Calculated properties

Formula  Case  Method  Remark  Result
gaseous WCl5(py)  name: pentachloro(pyridine)tungsten  binary-encounter-Bethe (BEB) theory on G0W0 levels//ωB97X-D3(BJ)  not checked against measurements  total electron ionization cross section at 10 eV 0.167 Å²; total electron ionization cross section at 12 eV 1.47 Å²; total electron ionization cross section at 15 eV 6.08 Å²; total electron ionization cross section at 20 eV 14.5 Å²; total electron ionization cross section at 30 eV 25.8 Å²; total electron ionization cross section at 50 eV 34.5 Å²
an extra N atom in amorphous Mo2C  mean over cells, without zero-point energy  PBEsol on rescaled r2SCAN geometries  not checked against measurements; a saddle's energy may be too low, if the glass itself settled; a most stable site has a host atom moved to another place, and a lower one may have been missed; a cell of the glass isn't fully settled; the settled glass's own saddles weren't calculated, which makes the barrier unsure; for H in metallic glasses such barriers are mostly above the measured ones; a learned potential made the glass  activation energy for diffusion 2.55 eV
bare W(110) slab  adsorbed product of the step WCl4* → WCl3* + Cl* (earlier: WCl5 dissociates at its bond to Cl), coverage 0.88 per nm²  r2SCAN on r2SCAN+rVV10 geometries  the product may have lower forms  work function after adsorption 4.42 eV
Si–H bond cleavage in SiH(OH)₂-H by F⁻ in aqueous solution  3 further explicit waters, etchant at 1 mol/L, associative path  ωB97M-V/SMD//B3LYP-D4  this method missed its lab check; the change with temperature is unreliable  Gibbs free energy barrier at 80 °C (largest rise from the reactants or any preceding minimum) 85.3 kJ mol⁻¹; log10 of the reaction rate per bond in 1/s from the Eyring equation at 80 °C with 1 M etchant 0.3